First-principles data

Q: What does r²SCAN give for the (100) surface of CdP4 (P21/c) (remark: may be polar)?
A: The surface energy is 1.02 J/m².

Q: What does r2SCAN+rVV10 give for the (001) surface of TlAsO4 (I41/a)?
A: The surface energy is 0.75 J/m².

Q: What does r²SCAN give for the (001) surface plane of strontium iridium gallium silicide (SrIr2GaSi) (No. 129)?
A: The surface energy is 1.35 J/m².

Q: What does r2SCAN+rVV10 give for the (001) surface plane of barium calcium zinc phosphide (BaCaZnP2) (No. 36) (remark: may be polar)?
A: The surface energy is 0.86 J/m².